Simulation summary

r²SCAN run on CuAu-type InMg(110) finished: work function = 3.97 eV
r²SCAN run on orthorhombic Ba3KO2(101) (Pmmn, No. 59) finished: work function = 2.21 eV
r²SCAN run on Sc2ZrNb2Sn2H8 (P4/mmm), (104) surface finished: work function = 3.98 eV
r²SCAN run on tetragonal As4IRb3Zn4(104) (P4/mmm, No. 123) finished: work function = 4.14 eV
r²SCAN run on spinel Cr2CuTe4(111) finished: work function = 4.70 eV
r²SCAN run on cubic TaTc2V(221) (Fm-3m, No. 225) finished: work function = 4.17 eV
r²SCAN run on rhombohedral Be3NiTa2(11-23) (R-3m, No. 166) finished: work function = 4.30 eV
r²SCAN run on Sr3Pd2Cu (P-3m1), (01-12) surface finished: work function = 2.39 eV